DFT results

C₁₄H₁₈Cu₂N₂O₁₄ (P1̄) by r2SCAN+rVV10 => modulus of rigidity 14.0 GPa, Young's modulus 36.1 GPa, ν 0.29, crystallographic density D_x 2.06 g/cm3, K 21.3 GPa, universal anisotropy index A^U 6.3
CsHg₂UI₆ (R3̄) by r2SCAN+U => electron DOS effective mass 23 m₀, effective density of states for electrons at room temperature 2.9e+21 cm^-3, energy separation to the next conduction band of the same spin 0.00 eV, hole effective mass 3.5 m₀, hole density-of-states effective mass 3.2 m₀, effective density of states for holes at room temperature 1.5e+20 cm^-3
CaYCuSe₃ (P2₁/m) by r2SCAN => mean Bader charge on calcium atoms 1.52 e, mean Bader charge on yttrium atoms 1.95 e, mean Bader charge on copper atoms 0.27 e, mean Bader charge on selenium atoms -1.25 e
Ca₃Zn₂Al₄ (C2/m) by r2SCAN => B_0 52 GPa
CuRhSe₂ (R3̄m) by r2SCAN => EFG V_zz (Se) 0.44 ×10²¹ V/m², EFG asymmetry (Se) 0.00
GdSeF (P4/nmm) by r2SCAN => hole eff. mass (ab plane) 0.44 m₀, c-axis hole effective mass 6.9 m₀
Y₂MnCuC (P4/mmm) by r2SCAN => product of resistivity and electron mean free path along the least favourable axis 25.2 ×10⁻¹⁶ Ω m²
YHfNi₂P₂ (P6₃/mmc) by r2SCAN => reflectivity for light of wavelength 450 nm 35 %, reflectivity for light of wavelength 550 nm 32 %, reflectivity for light of wavelength 633 nm 48 %, reflectivity for light of wavelength 650 nm 49 %
CaTiVO₅ (C2/c) by r2SCAN+U (remark: elastically unstable) => C44 -7.9 GPa, C55 75.8 GPa, C66 4.1 GPa, C15 36.9 GPa, C25 0.1 GPa, C35 -11.2 GPa
Ca₂Pd₃AuIn₂ (P3m1) by r2SCAN => hyperbolic window width 0.00 eV, average interband ε₂ between 800 and 2500 nm 29
CsRbNaBP₂ (C2/m) by HSE06 => calculated band-gap energy 2.44 eV
SrCa2Ag2 (P4/mbm) by r2SCAN => B_0 30 GPa
La₅PdIn₄ (P4/mmm) by r2SCAN => interband part of Im ε(ω) at a photon energy of 3 eV 9.7, interband part of Im ε(ω) at a photon energy of 5 eV 7.5
La₂PtZn₂ (C2/m) by r2SCAN => interband part of Im ε(ω) at a photon energy of 3 eV 6.8, interband part of Im ε(ω) at a photon energy of 5 eV 5.2
C14H12N4O4 (P-1) by r2SCAN+rVV10 => formation energy relative to the convex hull 306 meV atom⁻¹, atomization energy per atom 5.07 eV per atom, crystallographic density D_x 1.53 g/cm3
FeRhCu (P4/nmm) by r2SCAN => volume per atom 12.6 Å^3/atom